- am-InGaZnO₄, Ga atom (bonded to 4 O; 3.29 Å from the defect) at interstitial H (charge -1; as H on metal; nearest metals Zn at 1.6 Å, In at 2.1 Å, Zn at 2.8 Å, In at 3.0 Å and Ga at 3.3 Å): HSE06 on r²SCAN geometries (remark: such values missed their lab check; a learned potential made the glass; usually not the lowest form at this charge) quadrupole coupling C_Q of ⁷¹Ga -19.5 MHz